crystal	symmetry	method	result
Hf3Ge	P42/n	r2SCAN	Hf 5d contribution to N(E_F) in states per eV per Hf atom 0.86; Ge 4s contribution to N(E_F) in states per eV per Ge atom 0.016; Ge 4p contribution to N(E_F) in states per eV per Ge atom 0.15
K3Ag2SnCl9	P-3m1	r2SCAN+rVV10	Ag 4d contribution to N(E_F) in states per eV per Ag atom 0.094; Sn 5s contribution to N(E_F) in states per eV per Sn atom 0.013; Sn 5p contribution to N(E_F) in states per eV per Sn atom 0.002; Cl 3p contribution to N(E_F) in states per eV per Cl atom 0.027
Rb3AgMn2Br9	P-3m1	r2SCAN+U+rVV10	Ag 4d contribution to N(E_F) in states per eV per Ag atom 0.33; Mn 3d contribution to N(E_F) in states per eV per Mn atom 0.12; Br 4p contribution to N(E_F) in states per eV per Br atom 0.14
YPt2Si2	P4/nmm	r2SCAN	Y 4d contribution to N(E_F) in states per eV per Y atom 0.64; Pt 5d contribution to N(E_F) in states per eV per Pt atom 0.33; Si 3p contribution to N(E_F) in states per eV per Si atom 0.32
CuCrTaS4	Imma	r2SCAN	Cu 3d contribution to N(E_F) in states per eV per Cu atom 0.063; Cr 3d contribution to N(E_F) in states per eV per Cr atom 0.38; Ta 5d contribution to N(E_F) in states per eV per Ta atom 1.25; S 3p contribution to N(E_F) in states per eV per S atom 0.10
Y12Al7P	I4/mcm	r2SCAN	Y 4d contribution to N(E_F) in states per eV per Y atom 0.62; Al 3p contribution to N(E_F) in states per eV per Al atom 0.15; P 3p contribution to N(E_F) in states per eV per P atom 0.10
Sr2Ag4AuZn3	P-4m2	r2SCAN	Sr 4d contribution to N(E_F) in states per eV per Sr atom 0.60; Ag 4d contribution to N(E_F) in states per eV per Ag atom 0.039; Au 5d contribution to N(E_F) in states per eV per Au atom 0.060; Zn 3d contribution to N(E_F) in states per eV per Zn atom 0.005
CaAu2Al2	I4/mmm	r2SCAN	Ca 3d contribution to N(E_F) in states per eV per Ca atom 0.44; Au 5d contribution to N(E_F) in states per eV per Au atom 0.12; Al 3p contribution to N(E_F) in states per eV per Al atom 0.54
Pd6PtAu5	Cmmm	r2SCAN	Pd 4d contribution to N(E_F) in states per eV per Pd atom 1.07; Pt 5d contribution to N(E_F) in states per eV per Pt atom 1.66; Au 5d contribution to N(E_F) in states per eV per Au atom 0.21
Sc5CoBi2	Pbam	r2SCAN	Sc 3d contribution to N(E_F) in states per eV per Sc atom 0.54; Co 3d contribution to N(E_F) in states per eV per Co atom 0.15; Bi 6s contribution to N(E_F) in states per eV per Bi atom 0.008; Bi 6p contribution to N(E_F) in states per eV per Bi atom 0.059
ScMoAl	Imma	r2SCAN	Sc 3d contribution to N(E_F) in states per eV per Sc atom 0.74; Mo 4d contribution to N(E_F) in states per eV per Mo atom 0.94; Al 3p contribution to N(E_F) in states per eV per Al atom 0.16
Zr6CO	P-31c	r2SCAN	Zr 4d contribution to N(E_F) in states per eV per Zr atom 0.59; C 2p contribution to N(E_F) in states per eV per C atom 0.099; O 2p contribution to N(E_F) in states per eV per O atom 0.040
NbV3Se2S6	Pmm2	r2SCAN+rVV10	Nb 4d contribution to N(E_F) in states per eV per Nb atom 0.53; V 3d contribution to N(E_F) in states per eV per V atom 0.16; Se 4p contribution to N(E_F) in states per eV per Se atom 0.012; S 3p contribution to N(E_F) in states per eV per S atom 0.046
La2ZrAg	P4/mmm	r2SCAN	La 5d contribution to N(E_F) in states per eV per La atom 1.01; La 4f contribution to N(E_F) in states per eV per La atom 0.092; Zr 4d contribution to N(E_F) in states per eV per Zr atom 0.91; Ag 4d contribution to N(E_F) in states per eV per Ag atom 0.056
FrFe2Cl8	C2/m	r2SCAN+U+rVV10	Fe 3d contribution to N(E_F) in states per eV per Fe atom 0.058; Cl 3p contribution to N(E_F) in states per eV per Cl atom 0.18
Sc3Rh	Immm	r2SCAN	Sc 3d contribution to N(E_F) in states per eV per Sc atom 0.85; Rh 4d contribution to N(E_F) in states per eV per Rh atom 0.23